1. triclinic Hf2TeBr6 (P-1, No. 2), without spin polarization: r2SCAN+rVV10 mass density 5.57 g cm⁻³, cohesive energy Ec 4.19 eV per atom
2. cubic Cu3Ga (Pm-3m, No. 221): r2SCAN mass density 8.91 g cm⁻³, formation energy with respect to competing phases 10 meV atom⁻¹, cohesive energy Ec 3.73 eV per atom, N(EF) 0.28 per eV per atom